rigid-ion Morse (force field) run on titanium orthosilicate (#216), initialized in the I4̄ phase finished: relative energy E_rel (reference: F4̄3m structure) = 0.00 meV per atom